DFT (r2SCAN) predicts that GdPd2Ge2 (I4/mmm) has a net magnetization of 0.00 μB/atom.
r2SCAN+rVV10 gives Mg<sub>5</sub>SiSb<sub>2</sub> (I-4m2) a net magnetization of 0.00 μB/atom.
G0W0@HSE06 gives chromium(II) oxide (C2) (start: HSE06) a G₀W₀(HSE06) fundamental gap of 3.31 eV, a minimum spin-conserving direct band gap (HSE06+G0W0) of 3.78 eV, a CBM exchange splitting (G0W0, HSE06 starting point) of 0.00 eV and an exchange splitting of the valence band maximum from G0W0 on top of HSE06 of 0.00 eV.
r2SCAN+rVV10 gives cesium nitrite (P3<sub>1</sub>21) a mass per unit volume of 3.87 g/cc, an energy relative to competing phases of 0 meV atom⁻¹ and an atomization energy per atom of 3.87 eV atom⁻¹. In the lab, CsNO2 (cubic, Pm-3m) shows a density of 3.5 g/cm³.
DFT (r2SCAN) gives Cu2Nb3S6 (Cm) an energy relative to competing phases of -4 meV atom⁻¹ and a N(E<sub>F</sub>) of 0.27 per eV per atom.
r2SCAN+rVV10 gives rubidium bromate (R3m) a computed minimum direct energy gap of 4.23 eV.
r2SCAN+U predicts that MnFeSiO<sub>4</sub> (P2<sub>1</sub>) has a cell volume per atom of 10.7 A^3/atom.
r2SCAN+U predicts that Mg<sub>2</sub>NiF<sub>6</sub> (P-31m) has a computed minimum direct energy gap of 5.37 eV.